First-principles data

- vacancy-ordered double perovskite Rb2PdBr6 in Fm-3m, (110) surface, 7.3 Å film: r2SCAN calculated band gap 1.1 eV
- AgCu2LiO4 in Pmm2, #25: OFR2 volume 11 Å³/atom
- In4AlP2Sb3 in Imm2, (010) surface, 4.4 Å film: HSE06 mean distance to the nearest neighbour 2.599 Å, distance between the film's outermost nuclei 4.900 Å, shortest distance between two atoms 2.421 Å
- Ca2SrZn2(100) surface in Cmmm, #65, slab thickness = 6.6 Å: HSE06 calculated band gap 0.0 eV
- HfPt5Pb2 in I4/mmm: r2SCAN formation energy -0.3 eV/atom
- FePt2V in Pmmn, #59: PBEsol (remark: doubtful) net magnetic moment 0.5 μB/atom
- EuFe2Si2 in I4/mmm, #139, Cr on the Fe site, site fraction 1/10: MACE-MPA-0 (machine-learned potential) substitution energy 0.8 eV
- Au2Si2Th(100) surface in I4/mmm, #139, slab thickness = 4.3 Å: r2SCAN surface energy 1.2 J/m2
- Ge2O7Sc2 in P2_1/c, #14: r2SCAN density 4.228 g/cm³, mean distance to the nearest neighbour 1.807 Å, lattice constant a 4.931 Å, lattice constant b 10.37 Å, lattice constant c 5.362 Å, β of the conventional cell 96.14 °
- BaCuMg in P4/nmm, #129, neutral Cu-site vacancy, 24 atoms per supercell: r2SCAN density of states within about 0.4 eV of the Fermi level 0.739 states/eV per atom
- Cd2O4Sn in C2/m, #12: LDA hole mass (harmonic mean over directions) 1.255 m_e
- Cu4HfIr in F-43m, #216, Sc on the Hf site, site fraction 1/4: PBEsol substitution energy 0.3 eV
- AlPd3 in P4/mbm, #127, Si on the Al site, site fraction 1/8: r2SCAN substitution energy 0.5 eV
- InAl3Ga2PAs5 in Cm: r2SCAN formation energy -0.5 eV/atom
- I5Na4Tl(100) surface in Immm, #71, slab thickness = 9.1 Å: PBEsol surface energy 0.2 J/m2
- AlLaO6Sc2 in R3, #146: PBEsol formation energy -3.5 eV/atom